Within r²SCAN, SrSbO3 [R-3, no. 148] is found to have a heat of formation of -2.2 eV/atom.
Y5Si2O12 [C2/m, no. 12] was studied in HSE06, where its heat of formation equals -3.3 eV/atom.
YBS3 [C2/m, no. 12] was studied in PET-OMAD-S (machine-learned potential), where its heat of formation equals -1.2 eV/atom.
HgAl4Sb4S [R3m, no. 160] was studied in mBEEF, where its heat of formation equals -0.3 eV/atom.
Ni5Ge [C2/m, no. 12] was studied in MACE-MPA-0 (machine-learned potential), where its heat of formation equals -0.2 eV/atom.
Mg4InGaBi2N8 [Pm, no. 6] was studied in r²SCAN (remark: doubtful: two programs disagree under PBEsol), where its heat of formation equals -0.3 eV/atom.
Y3Zn2Ga [P-3m1, no. 164] was studied in GGA-PBEsol, where its heat of formation equals -0.5 eV/atom.
Within PET-MAD-S 1.6 (machine-learned potential), Al3AsSb2 [P-3m1] is found to have a heat of formation of -0.1 eV/atom.